Computed values

r2SCAN run on BInPtRh₂ (No. 123) finished: L* value = 82, a* = -5, CIELAB yellow-blue coordinate b* = 6, chroma (C*ab) = 7
r2SCAN run on Ag3In8Ga (Pm-3m) finished: L* value = 93, a* = 0.00, CIELAB yellow-blue coordinate b* = 1, chroma (C*ab) = 1
r2SCAN run on CaGa₄Zn (No. 63) finished: L* value = 89, a* = 0.00, CIELAB yellow-blue coordinate b* = 1, chroma (C*ab) = 1
r2SCAN run on CaP₂Pd₂ (No. 139) finished: L* value = 71, a* = 0.00, CIELAB yellow-blue coordinate b* = 4, chroma (C*ab) = 4
r2SCAN run on Hf₄Ir₂Rh (No. 166) finished: L* value = 74, a* = 0.00, CIELAB yellow-blue coordinate b* = 10, chroma (C*ab) = 10
r2SCAN run on GaMg₃Ni₂ (No. 227) finished: L* value = 86, a* = -3, CIELAB yellow-blue coordinate b* = 9, chroma (C*ab) = 9
r2SCAN run on BaIr2Al9 (P6/mmm) finished: L* value = 81, a* = -4, CIELAB yellow-blue coordinate b* = 1, chroma (C*ab) = 5
r2SCAN run on AuNb₆Ta₅ (No. 71) finished: L* value = 82, a* = 0.00, CIELAB yellow-blue coordinate b* = 8, chroma (C*ab) = 8
r2SCAN run on Ga₉Lu₃Pd₂ (No. 71) finished: L* value = 83, a* = -1, CIELAB yellow-blue coordinate b* = 3, chroma (C*ab) = 3
r2SCAN run on AsMnRh₂ (No. 71) finished: L* value = 76, a* = 1, CIELAB yellow-blue coordinate b* = 0.00, chroma (C*ab) = 2
r2SCAN run on ScMgRh4Al2 (P4/mmm) finished: L* value = 79, a* = -4, CIELAB yellow-blue coordinate b* = 15, chroma (C*ab) = 16
r2SCAN run on Al₂LaPd₂ (No. 139) finished: L* value = 83, a* = -1, CIELAB yellow-blue coordinate b* = 17, chroma (C*ab) = 17
r2SCAN run on Au₂GaHf (No. 139) finished: L* value = 82, a* = -1, CIELAB yellow-blue coordinate b* = 2, chroma (C*ab) = 2
r2SCAN run on CuGa₄Pd₃ (No. 146) finished: L* value = 83, a* = -4, CIELAB yellow-blue coordinate b* = 6, chroma (C*ab) = 7
r2SCAN run on BGeNb₃ (No. 63) finished: L* value = 76, a* = 1, CIELAB yellow-blue coordinate b* = 3, chroma (C*ab) = 3
r2SCAN run on GeTa₂ (No. 62) finished: L* value = 78, a* = -1, CIELAB yellow-blue coordinate b* = 4, chroma (C*ab) = 4
r2SCAN run on Au2Ga (Cmc21) finished: L* value = 90, a* = -1, CIELAB yellow-blue coordinate b* = 2, chroma (C*ab) = 2
r2SCAN run on Y2Rh2Ir3B4 (Fmmm) finished: L* value = 77, a* = -1, CIELAB yellow-blue coordinate b* = 9, chroma (C*ab) = 9
r2SCAN run on AlV₆W₅ (No. 65) finished: L* value = 80, a* = 2, CIELAB yellow-blue coordinate b* = 4, chroma (C*ab) = 4
r2SCAN run on SmBCO (Ba₂Cu₃O₇Sm) finished: L* value = 51, a* = 4, CIELAB yellow-blue coordinate b* = -1, chroma (C*ab) = 5
r2SCAN run on Co₄CrZr (No. 216) finished: L* value = 82, a* = -2, CIELAB yellow-blue coordinate b* = 3, chroma (C*ab) = 3
r2SCAN run on AlAu₄Cu₂ (No. 139) finished: L* value = 83, a* = 3, CIELAB yellow-blue coordinate b* = 9, chroma (C*ab) = 9
r2SCAN run on Zr2PtAl2 (P4/mbm) finished: L* value = 77, a* = -1, CIELAB yellow-blue coordinate b* = 3, chroma (C*ab) = 3
r2SCAN run on V3Cr8Al (P3m1) finished: L* value = 83, a* = -1, CIELAB yellow-blue coordinate b* = 0.00, chroma (C*ab) = 1